Formula & Space group & Theory & Remark & Result \\
\hline
Na2AgAsS4 & Pmn21 & revTPSS & - & 50th-percentile optical transition energy 5.769 eV \\
triclinic As3Fe2P5Si8 & #1 & PBEsol+U & - & 50th-percentile optical transition energy 3.726 eV \\
monoclinic GeInN4YZn & #5 & TASK & - & 50th-percentile optical transition energy 7.315 eV \\
arsenopyrite-type RhP2 & P21/c & LDA & - & 50th-percentile optical transition energy 3.319 eV \\
Bi2SnO5 & Cmc21 & GW (G0W0 from HSE06) & - & 50th-percentile optical transition energy 8.319 eV \\
monoclinic Al4AsCdP3S & #6 & HSE06 & - & 50th-percentile optical transition energy 5.743 eV \\
Heusler Fe2SnTi & - & r²SCAN+rVV10 & - & 50th-percentile optical transition energy 2.263 eV \\
HfS2Cl2 & C2/m & r²SCAN+D3(BJ) & - & 50th-percentile optical transition energy 7.152 eV \\
orthorhombic As2OSi2 & #36 & TM & - & 50th-percentile optical transition energy 4.419 eV \\
orthorhombic SSeW & #58 & HSE06+D3 & - & 50th-percentile optical transition energy 5.471 eV \\
Ga4C3 & C2/m & HLE16 & - & 50th-percentile optical transition energy 4.942 eV \\
monoclinic Al2Ga3N6Sc & #3 & PBEsol & doubtful: it relaxed to a cell whose proportions differ from the given one's by over 8% & 50th-percentile optical transition energy 6.735 eV \\
CaHF & F-43m & LDA & - & 50th-percentile optical transition energy 8.558 eV; enthalpy of mixing ΔH_mix from the Fm-3m end members CaF2 and CaH2 8.559 meV per atom \\
In4HfSn2O12 & P1 & r2SCAN & - & 50th-percentile optical transition energy 9.044 eV; enthalpy of mixing ΔH_mix from the P1 end members In4Sn3O12 and In4Hf3O12 -6.552 meV per atom \\
tetragonal Cu2Se4ZnZr & #121 & PBEsol & - & 50th-percentile optical transition energy 3.217 eV \\
monoclinic tetraaluminium tricarbide & #12 & PBEsol & doubtful: it relaxed to a cell whose proportions differ from the given one's by over 8% & 50th-percentile optical transition energy 5.548 eV \\